DFT results

## La$_2$PtAlSi$_2$ [Imm2]
revPBE results
volume: 23.0 Å^3/atom

## Ti$_2$CrN$_3$ [Immm], +1.6% (001) biaxial strain
SevenNet-0 (machine-learned potential) results
total energy per atom referenced to zero strain: 5.067 meV/atom
average in-plane stress (tensile positive): 5.560 GPa

## La$_2$ScAlO$_6$ [I4/m]
r2SCAN meta-GGA results
harmonic mean of the directional hole effective masses: 1.013 m₀

## PbBi6Te10 [R-3m]
PBE+D3(BJ) results
formation energy per atom: -0.25 eV per atom
measured: formation enthalpy -333 kJ/mol (298 K)